We ran r2SCAN shifted to the HSE06 gap on trigonal Na3H2Cl [P-3m1] and found that its refractive index n (λ → ∞) is 1.63, its ε∞ is 2.66, its n at 589 nm is 1.67, its long-wavelength birefringence is 0.011, its birefringence at 589 nm is 0.017 and its Abbe number is 23.
We ran r2SCAN+rVV10 on Cu2AsTe4 [P-42m] and found that its elastic constant C11 is 58.1 GPa, its elastic constant C12 is 33.0 GPa, its elastic constant C13 is 38.2 GPa, its elastic constant C33 is 52.3 GPa, its elastic constant C44 is 20.0 GPa and its elastic constant C66 is 17.4 GPa.
We ran r2SCAN+rVV10 on Y6Sb5S [C2/m] and found that its energy width ΔE of the hyperbolic window is 0.00 eV and its average interband dielectric loss factor ε″ over the 800–2500 nm band is 3.7.
When tetragonal Sr8Sb5Te [I-4] is calculated with r2SCAN+rVV10, the ρλ product along the least favorable axis is 59.8 ×10⁻¹⁶ Ω m².